{"formula": "AgZnIn₂", "sg": "R-3m, #166", "case": "-1.2% biaxial strain in the (0001) plane", "xc": "r²SCAN", "lattice parameter a [Å]": 3.248, "c-axis lattice parameter [Å]": 26.71, "D_calc [g/cm³]": 8.225, "avg. NN distance r_NN [Å]": 2.901, "shortest Ag–X distance (X in the first shell) [Å]": 2.931, "distance from Ag to its farthest first-shell neighbor [Å]": 3.248}
{"formula": "ordered Cs₀.₅K₁.₅S", "sg": "Ibam, #72", "xc": "SCAN", "remark": "doubtful: it includes the strain energy of another functional's geometry", "E_form [eV per atom]": -1.24}
{"formula": "Ag2GeSSe2", "sg": "Cmc21", "xc": "HSE", "calculated E_g^dir [eV]": 1.327}
{"formula": "AsOF", "sg": "Cc, #9", "xc": "PBEsol+D3", "hole eff. mass (directional harmonic avg.) [m0]": 1.637}
{"formula": "RbPbRhF₆", "sg": "F-43m, #216", "case": "at 2 GPa", "xc": "GLLB-SC", "calculated E_gap [eV]": 4.02}
{"formula": "IrCo₂", "sg": "P-3m1, #164", "xc": "r2SCAN+rVV10", "electronic DOS in a window of about ±0.4 eV centered on the Fermi energy [states/eV per atom]": 1.090, "largest local magnetic moment (spin contribution) [Bohr magnetons]": 1.905}
{"formula": "CoNiCu", "sg": "I4mm, #107", "xc": "revTPSS", "remark": "doubtful: it includes the strain energy of another functional's geometry", "energy difference ΔE with respect to the P4/nmm phase [meV/atom]": 53.62}
{"formula": "W3TaS6Te2", "sg": "Imm2", "xc": "HSE06+D3(BJ)", "volume per atom [A^3/atom]": 18.7}
{"formula": "Pt₅Cu₇", "sg": "Cmmm, #65", "case": "on the lattice of Ni5Cu7", "xc": "SevenNet-l3i5 (machine-learned potential)", "arithmetic mean of the Voigt and Reuss shear moduli [GPa]": 71.89, "isotropic Young's modulus in the Voigt–Reuss–Hill (VRH) scheme [GPa]": 203.6, "Poisson's ratio from the Hill-averaged bulk and shear moduli": 0.416, "longitudinal wave speed c_L in a polycrystal [km/s]": 5.346, "transverse wave speed c_T in a polycrystalline solid [km/s]": 2.027, "Debye temperature from elastic wave velocities [K]": 305.7}
{"formula": "TmMn2Ge2", "sg": "I4/mmm", "case": "+3% biaxial strain in the (110) plane, other dimensions held", "xc": "HSE03", "magnetic moment per atom [Bohr magnetons per atom]": 1.93}
{"formula": "TiRu4Al3", "sg": "Cmmm", "xc": "MACE-MPA-0 (machine-learned potential)", "arithmetic mean of the Voigt and Reuss shear moduli [GPa]": 114.1, "isotropic Young's modulus in the Voigt–Reuss–Hill (VRH) scheme [GPa]": 287.1, "highest Γ-point phonon frequency of the simulation cell [cm^-1]": 330.6, "energy relative to the I4/mmm ordering [meV/atom]": 14.55, "Poisson's ratio from the Hill-averaged bulk and shear moduli": 0.258, "longitudinal wave speed c_L in a polycrystal [km/s]": 6.634}
{"formula": "ordered LaSi₀.₂₅Ge₀.₇₅", "sg": "Cm, #8", "xc": "SevenNet-l3i5 (machine-learned potential)", "lowest zone-centre optic mode frequency (negative when imaginary) [cm^-1]": 63.36}
{"formula": "BaFePtP2", "sg": "F222", "case": "-1.5% uniaxial strain along [110]", "xc": "PBEsol+DMFT", "largest paramagnetic-state d-shell local moment at long times [Bohr magnetons]": 0.854, "max. instantaneous d moment [Bohr magnetons]": 1.901, "effective mass enhancement": 1.756}
{"formula": "Pb3Mg2S5", "sg": "C2/m", "xc": "HSE", "calculated E_g^dir [eV]": 1.836}
{"formula": "NbPd", "sg": "P4/nmm, #129", "xc": "HISS", "volume per atom [A^3/atom]": 16.3}
{"formula": "Au₃Cu₂", "sg": "R-3m, #166", "xc": "SevenNet-l3i5 (machine-learned potential)", "E_form [eV per atom]": 0.01}
{"formula": "HfSn₄Se₁₀", "sg": "P-3m1, #164", "case": "+0.75% biaxial strain in the (0001) plane", "xc": "r2SCAN+D3(BJ)", "out-of-plane strain ε_⊥ for the (0001) orientation [%]": -0.585}
{"formula": "CsCl-type indium monoselenide", "sg": "Pm-3m, #221", "xc": "r²SCAN", "volume per atom [A^3/atom]": 23.3}
{"formula": "RbScTe₂", "sg": "R-3m, #166", "xc": "HSE", "calculated E_gap [eV]": 1.64}
{"formula": "CoMnO₂F₂", "sg": "Cmmm, #65", "case": "on the lattice of CrMnO2F2", "xc": "r2SCAN+rVV10", "magnetic moment per atom [Bohr magnetons per atom]": 1.12}
{"formula": "perovskite potassium tantalum oxide", "case": "+2% biaxial strain in the (110) plane", "xc": "WC", "strain energy E_s [meV/atom]": 12.22, "average in-plane stress (tensile positive) [GPa]": 7.451}
{"formula": "Hf₃ZrO₂Te₂", "sg": "P3m1, #156", "xc": "r²SCAN", "volume per atom [A^3/atom]": 17.7}
{"formula": "Hf₆CO₂", "sg": "P-31m, #162", "xc": "GGA-PBEsol", "elastic modulus C33 [GPa]": 311.3, "elastic modulus C44 [GPa]": 75.57, "Poisson's ratio from the Hill-averaged bulk and shear moduli": 0.300, "longitudinal wave speed c_L in a polycrystal [km/s]": 4.663, "transverse wave speed c_T in a polycrystalline solid [km/s]": 2.492, "Debye temperature from elastic wave velocities [K]": 334.2}
{"formula": "PdPt₂Sb₂", "sg": "R-3m, #166", "xc": "SevenNet-0 (machine-learned potential)", "lowest zone-centre optic mode frequency (negative when imaginary) [cm^-1]": 55.75}